Simulation summary

Formula & Space group & System & Functional & Theoretical band gap [eV] \\
\hline
Ag1 Ir1 Sc1 Zr1 & F-43m & (110) facet, 7.0 Å thick film & HSE06 & 0.00 \\